Cd₄Mg₃S₆Se in R3m | GGA-PBEsol | directionally averaged hole effective mass (harmonic mean): 0.480 m_e
HfZrMo4O16 in C2/m, +1% uniaxial strain along [100] | r²SCAN (remark: doubtful) | directionally averaged hole effective mass (harmonic mean): 2.282 m_e
ZnTe in P6₄22, -3.6% (112̄0) biaxial strain | WC | directionally averaged hole effective mass (harmonic mean): 0.109 m_e | strain energy: 21.72 meV atom⁻¹ | direction-averaged in-plane stress σ_ip (positive for tension): -3.846 GPa [experiment: unstrained ZnTe (phase not stated): hole mass 0.6 m_e (directional geometric average mass)]
CaAl2S4 in I4/m | GGA-PBEsol (remark: doubtful) | directionally averaged hole effective mass (harmonic mean): 1.256 m_e